First-principles data

zinc-blende GaAs, uniaxial [111] strain of -3% by bond-order (force field) → E_strain 7.642 meV per atom, uniaxial stress (tension positive) -3.555 GPa
MgGeO2 [P4/nmm, No. 129] by rev-vdW-DF2 → mean atomic volume 13.5 A^3/atom
B6Al2P7As [P3m1] by DFT (LDA) → density of states within about 0.4 eV of the Fermi energy 0.167 states/eV per atom
Sr2CuO4 [I4/mmm, No. 139], uniaxial [001] strain of +3% by DFT-PBEsol (remark: doubtful) → density of states within about 0.2 eV of the Fermi energy 0.352 states/eV per atom
HfNiPb5 [P4/mmm] by DFT-PBEsol → formation enthalpy 0.22 eV per atom
FeCoB [Cm, No. 8] by DFT-PBE → density of states within about 0.4 eV of the Fermi energy 0.843 states/eV per atom, DOS spin polarization near EF -35.22 %, maximum site-projected spin moment 2.112 μB
HfSiS [P4/nmm, No. 129], (001) in-plane biaxial strain of +2%, no out-of-plane cell relaxation by DFT-PBEsol (remark: without LO-TO splitting) → highest optical phonon frequency at Γ 332 1/cm
W2PtNi [Pmmm, No. 47] by DFT-PBEsol → computed electronic band gap 0.00 eV
In4TeSeS2 [P3m1] by PBE+D3(BJ) → computed electronic band gap 0.26 eV
Hf2N2O [I4/mmm, No. 139], external pressure of 4.5 GPa by HSE06@PBE → computed direct gap Eg,dir 3.518 eV
wurtzite InSb [P63mc], -0.5% biaxial strain in the (11-20) plane by revPBE+D3(BJ) → E_strain 0.415 meV per atom, average in-plane stress (tensile positive) -0.392 GPa
L12 Pt3Fe [Pm-3m, No. 221] by SevenNet-0 (machine-learned potential) (remark: not the ground state) → speed of sound (longitudinal, polycrystalline) 4.304 km s⁻¹, transverse acoustic velocity vT in polycrystalline form 1.757 km s⁻¹, elastic-constant Debye temperature TD 242.2 K
BaTiInSi2 [Cmmm, No. 65] by DFT-PBE → formation enthalpy -0.18 eV per atom
Al3P2As [Imm2, No. 44] by DFT-PBEsol → static dielectric constant κ 10.9
Ba2ScBiO6 [P4/mmm] by DFT-PBE (remark: without LO-TO splitting) → highest optical phonon frequency at Γ 576 1/cm
ordered Mg0.5Zn0.5O [P3m1, No. 156], (0001) biaxial strain, ε = +3% by DFT-PBE → mean atomic volume 12.6 A^3/atom
HfSnSi2O8 [I-4m2, No. 119], (110) biaxial strain, ε = +1% by DFT-PBEsol → strain along the (110) plane normal -1.186 %
InAl2N3 [Immm, No. 71], fixed GaAl2N3 cell by DFT-PBE → computed direct gap Eg,dir 3.277 eV
InAu3O2 [Pmma, No. 51], uniaxial [001] strain of +1.5% by DFT (r2SCAN) → density of states within about 0.4 eV of the Fermi energy 0.157 states/eV per atom, E_strain 0.107 meV per atom, uniaxial stress (tension positive) 0.222 GPa
ordered Hf0.25Ti0.75Si0.5Ge0.5 [Pm, No. 6] by PET-OMAD-S (machine-learned potential) (remark: without LO-TO splitting) → highest optical phonon frequency at Γ 435 1/cm
SiC [P-6m2, No. 187], uniaxial [1-100] strain of +1% by DFT-PBEsol → CBM effective mass 0.39 m_e [measured: unstrained SiC (phase not stated): electron mass 0.6 m_e]
InCuO [Cmme, No. 67] by DFT-PBEsol → unit cell dimension a 5.944 Å, unit-cell parameter b 8.503 Å, c lattice constant 4.041 Å, D_calc 6.320 g/cm^3, mean nearest-neighbor separation 1.992 Å
Au3Ni3Sn2 [P-6m2, No. 187] by MACE-MPA-0 (machine-learned potential) (remark: without LO-TO splitting) → highest optical phonon frequency at Γ 178 1/cm
FeRu [P4/mmm, No. 123] by r2SCAN+rVV10 (remark: doubtful) → mean atomic volume 11.8 A^3/atom